{"compound": "amorphous InGaZnO4", "system": "Ga atom (bonded to 5 O; 2.80 Å from the defect) at an O vacancy (charge +2; the missing O was bonded to 2 In, 1 Ga and 1 Zn; nearest metals In at 2.3 Å, Zn at 2.4 Å, In at 2.5 Å, Ga at 2.8 Å and Zn at 3.3 Å)", "method": "r2SCAN", "remark": "such values missed their lab check; a learned potential made the glass", "⁷¹Ga quadrupolar coupling constant C_Q [MHz]": 21.5, "η (EFG)": 0.23}
{"compound": "bare W(110)", "system": "reaction HfCp(NMe2)3 → C11H22HfN3* + H* (by C-H scission; HfCp(NMe2)3 = (cyclopentadienyl)tris(dimethylamido)hafnium) at a full inhibitor layer of pyridine (bound by pyridine → C5H4N* + ½ H2; 4.7 per nm²), less one molecule per cell,, 1.48 nm² cell, gas at 10 Pa", "method": "transition-state theory on optB88-vdW//r2SCAN+rVV10", "remark": "not checked against measurements; the inhibitors move aside, over an unknown barrier; with estimated vibrations", "activation energy of the reaction from the adsorbed state, from the local Arrhenius slope at 250 °C [eV]": 1.15, "log10 of the forward rate constant from the adsorbed state (s⁻¹) at 250 °C": -2.9, "base-10 logarithm of the reactive sticking coefficient, 250 °C": -12.2}
{"compound": "Al(CH3)ClF(a) → Al(CH3)Cl(a) + F(a) on RhAl(110)-Al/Rh", "method": "RPBE//rev-vdW-DF2", "remark": "this method puts whole depositions too far uphill", "ΔE_r (each adsorbed species calculated separately) [eV]": 0.54}
{"compound": "TiSi2", "space_group": "Fddd", "system": "substitutional Co impurity at the Ti site, a < b < c axis setting", "method": "PBEsol + defect scattering theory", "remark": "not checked against measurements", "Δρ_0,avg/c in the dilute limit [μΩ cm per at.%]": 36.2}